Calculated properties

Co₂N [P-31m], (11-20) slab, 9.3 Å slab; N12; net spin moment 0.14 μB/atom
TiTa₂Se₄ [C2/m], (110) slab, 13.1 Å slab; BEEF-vdW; net spin moment 0.21 μB/atom